Simulation summary

Crystal & Symmetry & Method & Magnetic moment per atom [Bohr magnetons per atom] \\
\hline
bismuth iron garnet (Bi3Fe5O12) & - & r2SCAN+U & 0.25 \\
Ca2RhNbO6 (calcium rhodium niobium oxide) & P2_1/c & r²SCAN & 0.00 \\